Computed values

Task: estimate the HSE06 (partly with r2SCAN force constants) + T-matrix and Boltzmann transport result for a Sc_C center in 3C-SiC (F-43m) (q = +3, Sc relaxed off-site to a vacancy–interstitial-like geometry, no electron–phonon scattering, defect density 1e20 cm⁻³) (remark: the same calculation in r2SCAN missed its lab check on dopants that give free carriers; the defect's scattering is probably a little low; from a small supercell, whose images affect the defect strongly; rough, as an atom is too loosely held to be harmonic).
Answer: reduction of the lattice thermal conductivity at 300 K 74 % and added thermal resistivity at 300 K 5.3 m K/kW